Formula & Space group & Method & Formation energy per atom [eV per atom] \\
\hline
Zn$_5$V$_3$Nb$_2$Ti$_2$ & P-6m2 & GGA-PBEsol & -0.1 \\
AuCuZr$_2$Hf$_2$ & P4/mmm & r²SCAN & -0.3 \\
ordered Hf$_{0.25}$Zr$_{0.5}$Ti$_{0.25}$Hg & P4/mmm & GGA-PBEsol & -0.2 \\
Nb$_6$SnSe$_8$ & P-3 & r²SCAN & -0.9 \\
CAsOF$_7$ & Cm & r²SCAN+D4 & -2.0 \\
TlGa5Te8 & I-4m2 & r²SCAN+rVV10 & -0.4 \\
TaHf$_2$Sc$_3$B$_{12}$ & P6/mmm & r²SCAN & -1.0 \\
InAsTe & Pnma & rev-vdW-DF2 & -0.1 \\
Rb2WOF6 & Cm & r²SCAN+U+rVV10 & -2.9 \\
Al$_4$AgNaK$_2$S$_8$ & P2$_1$/c & r²SCAN+rVV10 & -1.3 \\
Bi$_3$In & Pm-3m & r²SCAN+rVV10 & 0.1 \\
ordered Mg$_{0.5}$Zn$_{0.5}$PS$_3$ & P-31c & HSE06+D3 & -0.7 \\
scandium aluminate & R3c & r²SCAN & -3.5 \\
SrRh2B2 & I4/mmm & GGA-PBEsol & -0.5 \\
BeLi$_2$S$_2$ & I-42d & HSE06 & -1.3 \\
TiPd3Pt4 & I4/mmm & r²SCAN & -0.5 \\